Calculated properties

formula; case; method; remark; isotropic ¹¹⁵In hyperfine coupling (mean over 11 sites where that is In) [MHz]; A_iso(¹¹⁵In) (min. of 11 sites where that metal is In) [MHz]; isotropic hyperfine coupling constant (hfcc) of indium-115, maximum for the 11 sites in which that atom is indium [MHz]; scatter (1σ) of the isotropic ¹¹⁵In hyperfine coupling (over 11 sites where that is In) [MHz]; isotropic ¹¹⁵In hyperfine coupling (mean over the 4 sites where it's bonded to 4 O) [MHz]; isotropic ¹¹⁵In hyperfine coupling (mean over the 6 sites where it's bonded to 5 O) [MHz]
amorphous InGaZnO4 (cooled at 3 K/ps); metal with the most spin at an O vacancy (charge +1); r2SCAN; "not checked against measurements; a learned potential made the glass; this method's Ga and In couplings were 30 to 70% too small in two measured radicals; the isotropic part lacks core polarization; such forms are almost never the stable ones; most sites may ionize in a larger cell"; 3354; 1416; 6299; 1417; 3533; 2744